{"formula": "PdCu6Ge2 (palladium copper germanide)", "sg": "Immm, orthorhombic", "xc": "r2SCAN meta-GGA", "plasma frequency [eV]": 5.42, "rms Fermi velocity [×10⁵ m/s]": 7.98, "resistivity times mean free path [×10⁻¹⁶ Ω m²]": 14.3, "lowest plasma frequency [eV]": 3.42, "highest plasma frequency [eV]": 7.21, "resistivity times mean free path along best axis [×10⁻¹⁶ Ω m²]": 8.66}
{"formula": "BaNiGa", "sg": "C2/m", "xc": "r²SCAN+rVV10", "plasma frequency [eV]": 1.80, "rms Fermi velocity [×10⁵ m/s]": 2.79, "resistivity times mean free path [×10⁻¹⁶ Ω m²]": 44.5, "lowest plasma frequency [eV]": 1.37, "highest plasma frequency [eV]": 2.11, "resistivity times mean free path along best axis [×10⁻¹⁶ Ω m²]": 32.5}